DFT results

At the r²SCAN level, the (012) face of D0a TiCu3 shows an E_surf of 2.07 J/m2.
At the r2SCAN+rVV10 level, Ba12In3O4 in Im-3, no. 204 shows a mass density of 5.19 g/cc, a signed distance to the hull of all other phases (positive above) of 20 meV/atom, a cohesive energy (E_coh) of 3.84 eV per atom and a density of states at the Fermi energy of 0.55 per eV per atom.
At the r²SCAN level, the (103) face of V2B in I4/mcm, no. 140 shows an E_surf of 3.62 J/m2.
According to r²SCAN, Nb2NiAs in P21/m has a spin polarization P of the electric current (P < 0 for minority spin) of 0.00 %, an ω_p,min over all directions of 2.60 eV, a maximum directional plasma frequency ω_p,max of 3.70 eV, a resistivity scaling figure of merit ρ_0 × λ of 16.6 10⁻¹⁶ Ω m², a ρλ along the best axis of 12.2 10⁻¹⁶ Ω m² and a resistivity × electron MFP, worst axis of 24.3 10⁻¹⁶ Ω m².